1. gaseous AsO2F, name: fluorodioxoarsenic: binary-encounter-Bethe (BEB) theory on Hartree-Fock orbitals with an ωB97M-V threshold (remark: not checked against measurements) total EI cross section (200 eV) 5.30 Å², total EI cross section (500 eV) 3.39 Å², total EI cross section (1000 eV) 2.13 Å²
2. amorphous indium gallium zinc oxide with an atomic ratio of In:Ga:Zn = 1:3:6, O atom (neighbours Ga at 1.78 Å (which has 3 O), Ga at 1.79 Å (4 O), Zn at 2.25 Å (5 O); 2.64 Å from the defect) at an O vacancy (charge +1; the missing O was bonded to 1 Ga and 3 Zn; nearest metals Ga at 1.8 Å, Zn at 1.9 Å, Zn at 2.1 Å, Zn at 2.6 Å and Zn at 3.3 Å): HSE06 on r2SCAN geometries (remark: a learned potential made the glass; this form is never the stable one in HSE06) Ns↑ − Ns↓ in the atom's PAW sphere 0.006 electrons, p-projected spin density integrated over the atomic PAW sphere 0.056 electrons
3. zirconium(IV) oxide (Pca2₁), Ce-for-Zr substitution: r2SCAN with HSE06 band edges (remark: such peaks were too low in GaN; not checked against measurements) free-to-bound emission peak (radiative hole capture, initial q = -1) 2.93 eV
4. Ru(0001), with a quarter layer of O in hcp hollows (2×2), Cl atom (bonded to Hf, and to 2 Ru of the surface) of intact adsorbed HfCl4, coverage 0.99 per nm²: PBEsol ΔSCF on r2SCAN+rVV10 geometries (remark: not checked against measurements) Cl 2p3/2 binding energy shift relative to Cl bonded to Hf in gas-phase HfCl₄ (work function of the adsorbate-free surface added) -2.00 eV
5. substrate-free cubic CeO₂ film (Fm-3m fluorite phase, (110) orientation, 3 cation layers), bare: r2SCAN+rVV10 (remark: not checked against measurements; the k-mesh can miss a band edge) χ (bulk CBM, two-surface average) 3.12 eV
6. formation of InF₂Cl(H₂O) and In(OH)₃(H₂O) from HCl and In(OH)₂(OInF₂(H₂O))(H₂O) in aqueous solution, undissociated molecules at 1 mol/L in pure water, no explicit solvent: DLPNO-CCSD(T)/CBS//B3LYP-D4 plus ωB97M-V/SMD solvation (remark: checked against only a few measurements) ΔrG(25 °C) -40.2 kJ mol⁻¹
7. cubic boron monoarsenide (F4̄3m), F-for-As substitution, charge -1, 1 unpaired electron, F relaxed off the site, no free-carrier scattering, 1e20 defects/cm³: PBEsol (partly with r2SCAN force constants) + T-matrix and Boltzmann transport (remark: the same calculation in r2SCAN missed its lab check on dopants that give free carriers; leaves out scattering by the defect's spin or reorientation) phonon thermal conductivity kph at 300 K for a Casimir length of 20 nm 15.4 W/m·K, phonon thermal conductivity kph at 300 K for a Casimir length of 100 nm 32.0 W/m·K, phonon thermal conductivity kph at 300 K for a Casimir length of 1000 nm 50.1 W/m·K
8. scission of surface-bound CoH(PF₃) into surface-bound CoH and PF₃ on the Co/Si termination of CoSi(100): harmonic transition-state theory on RPBE//rev-vdW-DF2 (remark: no saddle, as the path falls straight to the products) log10 of the rate constant of the forward reaction in s⁻¹ at 200 °C 11.9, log10 of the rate constant of the forward reaction in s⁻¹ at 300 °C 11.9, log10 of the rate constant of the forward reaction in s⁻¹ at 400 °C 12.0, lg(k_rev/s⁻¹) at 300 °C, site-normalised, unit coverages 11.5
9. first transition state in the aqueous cleavage of the Si-O bond of Si(CH3)2(OH)-OSiH3 (a cluster model of a low-k organosilicate) by water (helped by H3PO4), 3 further explicit waters, etchant at 1 mol/L, associative path; at this point: Si-O forms and 2 H transfers: ωB97M-V/SMD//B3LYP-D4 Wiberg bond index of the Si–O bond to the leaving group 0.43, IAO-derived charge of the silicon center 1.64 e, net atomic charge of the leaving O from IAO population analysis -0.89 e, Wiberg bond order (WBO) of the forming silicon–oxygen bond 0.32
10. gaseous OsCl4, name: osmium tetrachloride: binary-encounter-Bethe (BEB) theory on Hartree-Fock orbitals with an ωB97M-V threshold (remark: not checked against measurements; Hartree-Fock's electronic state may differ from DFT's; a ground state's spin is unsure) total EI cross section (12 eV) 0.387 Å², total EI cross section (15 eV) 1.82 Å², total EI cross section (20 eV) 5.66 Å², total EI cross section (30 eV) 11.0 Å², total EI cross section (50 eV) 15.4 Å², total EI cross section (70 eV) 16.2 Å²
11. cobalt disilicide (Fm3̄m), unsupported (111) film with a thickness of 0.61 nm, made, 6 atomic layers, both faces Si-terminated and cut 0.77 Å above the next Co layer, with 8.2 F atoms/nm² adsorbed in an ordered layer on the top face, 300 K, current along [1-21]: PBEsol on rescaled r2SCAN geometries (remark: not checked against measurements) conductance per unit width in the ballistic limit (Fermi energy shifted by -0.2 eV) 5.53 G₀/nm, conductance per unit width in the ballistic limit (Fermi energy shifted by -0.1 eV) 4.84 G₀/nm, conductance per unit width in the ballistic limit (Fermi energy shifted by +0.1 eV) 4.85 G₀/nm, conductance per unit width in the ballistic limit (Fermi energy shifted by +0.2 eV) 5.26 G₀/nm
12. one Ti atom on free-standing pristine monolayer MoS₂ in the 1H phase, under 6% biaxial tension, at its deepest site: r2SCAN+rVV10 magnitude of z relative to the sheet midplane 0.00 Å, QB(Ti) 1.52 e, Hirshfeld moment on Ti 0.10 μ_B, M_tot 0 μ_B, r_min(Ti–S) 2.39 Å, r_min(Ti–Mo) 2.55 Å
13. one Ru atom on unsupported monolayer 1H-MoS₂ with a 21.8° tilt boundary of pentagon-heptagon pairs, S-S bonded: r2SCAN+rVV10 (remark: this method missed its lab check) E_ads at the most favorable site, referenced to the isolated atom, positive for binding 6.82 eV, transition-state energy for penetration relative to the free atom -5.33 eV, energy of the Ru atom at its global minimum site, bulk Ru as reference -0.15 eV, ETS for penetration vs. bulk Ru 1.34 eV, energy relative to an adatom on the pristine sheet at its deepest site -3.97 eV, energy at the top of the pass-through path measured from the adatom state on the pristine monolayer -2.48 eV
14. surface step NO(ads) → N(ads) + O(ads) on C54-phase TiSi₂(111) with Si termination: RPBE//rev-vdW-DF2 Ea from the adsorbed reactant 0.07 eV
15. pre-reaction complex of the gas-phase ligand exchange MoO₂I₂ + AlCl₃ → MoO₂ClI + AlCl₂I, singlet: r2SCAN-D4//ωB97X-D3(BJ) (remark: not checked against measurements) enthalpy relative to the separated reactants at 298 K -98.8 kJ mol⁻¹
16. reaction [Sn(H₂O)₅]²⁺ + C₂H₆O₇P₂²⁻ ⇌ [Sn(C₂H₆O₇P₂)(H₂O)₃] + 2 H₂O in aqueous solution, ligand, in any protonation state: 1-hydroxyethane-1,1-diphosphonate: ωB97M-V/C-PCM//B3LYP-D4 with no outer waters (remark: the same calculation in ωB97M-V/SMD missed its lab check) log stability constant (log₁₀ K) at 25 °C 29.8